DFT results

Ni₇Ti₉O₂₄ in R3, rhombohedral / r2SCAN (remark: the magnetic order is undecided) / magnetic moment per atom: 0.30 Bohr magnetons per atom
BiSb₄Te₂ in R-3m, rhombohedral / r2SCAN+D4 / magnetic moment per atom: 0.00 Bohr magnetons per atom
Sc₃TiAs₄ in P6₃/mmc, hexagonal / r2SCAN / magnetic moment per atom: 0.00 Bohr magnetons per atom
SmAl₄C₃N in Cm, monoclinic / r2SCAN (remark: 4f moments left out) / magnetic moment per atom: 0.00 Bohr magnetons per atom
GaSn3 in I-42d / r2SCAN+rVV10 / magnetic moment per atom: 0.00 Bohr magnetons per atom
LiHg₃₃Ga₃Se₃₆ in P31m, trigonal / r2SCAN+rVV10 / magnetic moment per atom: 0.00 Bohr magnetons per atom
Re₄Te₃S₅ in R3m, rhombohedral / r2SCAN+rVV10 / magnetic moment per atom: 0.00 Bohr magnetons per atom
Ca₁₆AuTi₁₅O₄₈ in P-1, triclinic / r2SCANh (remark: the magnetic order is undecided) / magnetic moment per atom: 0.01 Bohr magnetons per atom